First-principles data

rMS-RPBEl predicts that a monoclinic Pt7Sn3(110) slab (No. 12) (7.6 Å thin film) has a workfunction of 4.83 eV.

HSE06 gives an orthorhombic K2Pd2CoS4(110) slab (No. 69) (7.9 Å thin film) (remark: doubtful) a calculated bandgap energy of 0.23 eV.

SevenNet-0 (machine-learned potential) predicts that Hf8FeCoZn2 (I4/mmm) has a volume of 18.8 A^3/atom.

r²SCAN predicts that an orthorhombic Ag2CrGaF8(010) slab (No. 65) (7.6 Å thin film) has a largest local magnetic moment (spin contribution) of 2.540 μB.

HISS predicts that a neutral nitrogen self-interstitial (N_{i}) in trigonal CoC6N6H3 (trihydrogen hexacyanocobaltate) (No. 162) (32-atom supercell) has a calculated largest gap near E_F of 6.966 eV, a calculated energy gap between occupied and unoccupied states of 6.966 eV, a total magnetization of the cell of 3 μB and a largest local magnetic moment (spin contribution) of 2.753 μB.

r²SCAN gives a tetragonal WMo4Si3(101) slab (No. 140) (6.6 Å thin film) an average nearest-neighbor distance of 2.525 Å, a vertical distance between the film's topmost and bottommost nuclei of 5.311 Å and a shortest interatomic contact of 2.453 Å.

PET-OMat-S (machine-learned potential) predicts that neutral manganese on the gallium site (Mn_{Ga}) in cubic WMn2Ga (No. 225) (supercell size: 32 atoms, reference: pure elements) has a formation energy of 0.31 eV.

HSE06+D3(BJ) gives a sheet of NbSnS2Se2 (C2/m) (1 layer) a workfunction of 5.54 eV.